{"formula": "C16H15N3O", "sg": "P2_1, No. 4", "xc": "r2SCAN+rVV10", "enthalpy of formation [eV per atom]": 0.0}
{"formula": "Ba3Ir2O9", "sg": "R-3c, No. 167", "xc": "r2SCAN meta-GGA", "average Ba Bader charge [e]": 1.65, "average Ir Bader charge [e]": 2.13, "average O Bader charge [e]": -1.02}
{"formula": "Zr2Cu2Sn", "sg": "Cmmm, No. 65", "xc": "r2SCAN meta-GGA", "lightness in the CIE L*a*b* color space": 77, "a* value": 0.00, "b*": 1, "CIELAB chroma": 1}
{"formula": "L12 Ti3Al", "xc": "r2SCAN meta-GGA", "theoretical E_gap [eV]": 0.0, "observed": "Ti3Al (P63/mmc): band gap 0 eV (metallic, no gap)"}
{"formula": "ScAu2In2", "sg": "Pmmn, No. 59", "xc": "r2SCAN meta-GGA", "unscreened free-electron (Drude) plasma energy [eV]": 4.17, "smallest eigenvalue of the unscreened plasma frequency tensor [eV]": 2.05, "lowest plasmon energy [eV]": 11.14, "LSPR quality factor −ε′/ε″ (λ = 633 nm)": 0.14, "percentage of solar radiation absorbed by an opaque slab [%]": 39, "luminous transmittance of a 10 nm thick film [%]": 19}
{"formula": "CsKPdF6", "sg": "P3m1", "xc": "r2SCAN meta-GGA", "shortest Pd–F distance [angstrom]": 1.92, "shortest K–F distance [angstrom]": 2.81, "shortest Cs–F distance [angstrom]": 3.01}
{"formula": "BaCaZnP2", "sg": "Cmc21", "xc": "r2SCAN + SOC", "energy separation of the spin-split valence bands [meV]": 0.00, "spin splitting of the conduction band [meV]": 6}
{"formula": "Pt3RhTe8", "sg": "C2/m, No. 12", "xc": "r2SCAN+rVV10", "Pt 5d PDOS per atom integrated over occupied states": 8.8, "band center ε_5d − EF of occupied Pt states [eV]": -4.25, "Rh 4d PDOS per atom integrated over occupied states": 8.3, "band center ε_4d − EF of occupied Rh states [eV]": -2.91, "Te 5s PDOS per atom integrated over occupied states": 1.9, "band center ε_5s − EF of occupied Te states [eV]": -11.89}
{"formula": "Ta5B2As", "sg": "I4/mcm", "xc": "r2SCAN meta-GGA", "ωp [eV]": 3.29, "vF,rms [×10⁵ m/s]": 5.30, "figure of merit ρ0λ [×10⁻¹⁶ Ω m²]": 26.6, "minimum plasma frequency [eV]": 3.25, "largest intraband plasma frequency [eV]": 3.37, "electrical resistivity times electron mean free path (ρ·λ) for transport along the best axis [×10⁻¹⁶ Ω m²]": 25.6}
{"formula": "Ag2W2O7", "sg": "C2/m, No. 12", "xc": "r2SCAN meta-GGA", "hole effective mass mh* at 13° from the (001) normal [mₑ]": 0.66, "hole effective mass along [010] [mₑ]": 1.7, "hole mass 13° off the a-axis [mₑ]": 5.7}
{"formula": "Ca2Zn10Al", "sg": "Pnnm", "xc": "r2SCAN meta-GGA", "enthalpy of formation [eV per atom]": -0.2}
{"formula": "HfMnFeAl", "sg": "F-43m, No. 216", "xc": "r2SCAN meta-GGA", "mean atomic volume [Å³/atom]": 15}
{"formula": "Cs3HgF6", "sg": "P2_1/c, No. 14", "xc": "r2SCAN meta-GGA", "shortest Hg–F distance [angstrom]": 2.09, "shortest Cs–F distance [angstrom]": 2.84}
{"formula": "CaPd5Si3", "sg": "Pnma, No. 62", "xc": "r2SCAN meta-GGA", "enthalpy of formation [eV per atom]": -0.8}
{"formula": "Rb2MnFeH6", "sg": "P-3m1, No. 164", "xc": "r2SCAN meta-GGA", "CBM effective mass [mₑ]": 1.10}
{"formula": "V2RhPd8", "sg": "C2/m, No. 12", "xc": "r2SCAN meta-GGA", "mean atomic volume [Å³/atom]": 15}
{"formula": "K2PbPuSe4", "sg": "P2/m, No. 10", "xc": "r2SCAN+rVV10", "total magnetic moment per atom [μB per atom]": 0.0}
{"formula": "Ba6N3Br2Cl", "sg": "C2/m, No. 12", "xc": "r2SCAN+rVV10", "enthalpy of formation [eV per atom]": -1.5}
{"formula": "CaPbTeO6", "sg": "P312, No. 149", "xc": "r2SCAN shifted to the HSE06 gap", "long-wavelength refractive index": 1.92, "high-frequency dielectric constant": 3.71, "n(589 nm)": 1.97, "zero-frequency electronic birefringence Δn(0)": 0.102, "optical anisotropy Δn (589 nm)": 0.108, "Abbe number": 26}
{"formula": "CaNiZn", "sg": "P6_3/mmc, No. 194", "xc": "r2SCAN meta-GGA", "unscreened free-electron (Drude) plasma energy [eV]": 5.47, "smallest eigenvalue of the unscreened plasma frequency tensor [eV]": 4.32, "lowest plasmon energy [eV]": 6.03, "LSPR quality factor −ε′/ε″ (λ = 633 nm)": 0.39, "percentage of solar radiation absorbed by an opaque slab [%]": 36, "luminous transmittance of a 10 nm thick film [%]": 29}
{"formula": "TaP", "sg": "P-6m2, No. 187", "xc": "r2SCAN meta-GGA", "average Ta Bader charge [e]": 1.33, "average P Bader charge [e]": -1.33}
{"formula": "BaCa2RhIn", "sg": "P4/mmm, No. 123", "xc": "r2SCAN meta-GGA", "remark": "metallic, and in good metals electrons carry most of the heat", "bulk-to-shear modulus ratio": 1.89, "longitudinal wave speed cL [km/s]": 3.79, "transverse sound velocity [km/s]": 2.11, "average sound velocity [km/s]": 2.35, "characteristic Debye temperature Θ [K]": 220, "amorphous limit of the lattice thermal conductivity [W m⁻¹ K⁻¹]": 0.44}
{"formula": "SrLaIn", "sg": "P6_3/mmc, No. 194", "xc": "r2SCAN meta-GGA", "average Sr Bader charge [e]": 1.14, "average La Bader charge [e]": 1.04, "average In Bader charge [e]": -2.18}
{"formula": "CsCl-type YbRh", "xc": "r2SCAN meta-GGA", "absorption cross section per unit volume of a small sphere in water from 400 to 700 nm [μm²/μm³]": 25, "absorption cross section per unit volume of a small sphere in water from 700 to 1350 nm [μm²/μm³]": 5.6}